DFT results

When potassium cobalt iridium chloride (KCoIrCl6) [C2] is calculated with r2SCAN+U+rVV10, the hole effective density of states (Nv) at room temperature is 2.8e+20 cm^-3, the valence-band separation Ev1 − Ev2 within the VBM spin channel is 0.01 eV and the E_VBM − E_VBM(opposite spin) is 0.02 eV.
When PbMnCl6 [C2/c] is calculated with r2SCAN+U+rVV10, the hole effective density of states (Nv) at room temperature is 1.7e+20 cm^-3, the valence-band separation Ev1 − Ev2 within the VBM spin channel is 0.00 eV and the E_VBM − E_VBM(opposite spin) is 0.05 eV.